Simulation summary

O5SrUZn [C2/c] by r2SCAN meta-GGA → effective mass of holes normal to the (100) plane 0.77 mₑ, hole effective mass along the b axis 1.8 mₑ, effective mass of holes in the c direction 6.5 mₑ
At2HNp [R3m] by r²SCAN+rVV10 → hole eff. mass (ab plane) 8.3 mₑ, effective mass of holes in the c direction 46 mₑ
CaSe6Sn4 [P1] by r²SCAN+rVV10 → valence-band hole effective mass at an angle of 11° to a 0.22 mₑ, m_h* (9° from b) 0.78 mₑ, effective mass of holes at 9° to the ab-plane normal 1.8 mₑ
AgCu2F8 [I222] by r2SCAN meta-GGA → hole effective mass along [100] 7.2 mₑ, effective mass of holes in the c direction 14 mₑ, hole effective mass along the b axis 28 mₑ
Br6InPa [C2/m] by r²SCAN+rVV10 → hole effective mass at 9° from the a* axis 0.58 mₑ, effective hole mass along a direction tilted 9° from the c axis 0.86 mₑ, hole effective mass along the b axis 19 mₑ
K2NpPuTe4 [P2/m] by r²SCAN+rVV10 → hole effective mass along the b axis 0.32 mₑ, hole effective mass at 2° from the a* axis 13 mₑ, effective hole mass along a direction tilted 2° from the c axis 20 mₑ
CsLiHfSe3 [Cmcm] by r²SCAN+rVV10 → hole effective mass along [100] 0.21 mₑ, effective mass of holes in the c direction 0.59 mₑ, hole effective mass along the b axis 5.9 mₑ
IK2NaO [P4/mmm] by r²SCAN+rVV10 → hole eff. mass (ab plane) 1.6 mₑ
Cl2F2Ni [P4/mbm] by r²SCAN+U+rVV10 → hole eff. mass (ab plane) 0.68 mₑ
C5H6N2S [C2/c] by r²SCAN+rVV10 → hole effective mass along the b axis 6.4 mₑ, effective hole mass m_h parallel to [10−1] 7.8 mₑ, hole mass along an axis tilted 28° from [101] 11 mₑ
CuNd2S5Sc [Cmc2_1] by r2SCAN meta-GGA → hole effective mass along [100] 0.36 mₑ, effective mass of holes in the c direction 1.2 mₑ, hole effective mass along the b axis 4.3 mₑ
Na3HBrCl [P21/m] by r²SCAN+rVV10 → effective hole mass m_h parallel to [101] 7.1 mₑ, hole effective mass along the b axis 7.1 mₑ
C14H10O4 [P2/c] by r²SCAN+rVV10 → hole effective mass along the b axis 0.80 mₑ
BeO3Se [Pbca] by r2SCAN meta-GGA → hole effective mass along [100] 2.4 mₑ, hole effective mass along the b axis 4.0 mₑ, effective mass of holes in the c direction 4.0 mₑ
Ag2K2NpS4 [C2/m] by r2SCAN meta-GGA → hole effective mass along the b axis 0.54 mₑ, valence-band hole effective mass at an angle of 3° to a 2.8 mₑ, effective mass of holes at 3° to the ab-plane normal 22 mₑ
ClNaO2Te [P2_1/m] by r2SCAN meta-GGA → hole effective mass at 23° from the a* axis 1.6 mₑ, hole effective mass along the b axis 3.1 mₑ, hole mass along an axis tilted 11° from [10−1] 3.5 mₑ